Calculated properties

Formula & Functional & Distance to the nearest Cu atom (at its lowest site) [Å] & Height above the clean surface's outermost atom (at its lowest site) [Å] & Bader charge (at its lowest site) [e] & Magnitude of its Hirshfeld spin moment (at its lowest site) [μB] & Energy in the hcp hollow less that in the fcc hollow [eV] \\
\hline
single Mn atom adsorbed on the Cu(111) surface at a biaxial tensile strain of 1.5% & r²SCAN+rVV10 & 2.47 & 1.94 & 0.57 & 4.87 & 0.003 \\